Simulation summary

1. tetragonal Ta₂Si (001) in I4/mcm: DFT (r2SCAN) E_surf 2.8 J m-2
2. Nb4MoMn in P4/mmm, (110) surface, no spin: DFT (r2SCAN) E_surf 2.5 J m-2
3. GaAsSe3 in Cmc21, (010) surface: r²SCAN+rVV10 E_surf 0.1 J m-2
4. LaBiTe in Pnma, (102) surface: r²SCAN+rVV10 (remark: may be polar) E_surf 0.7 J m-2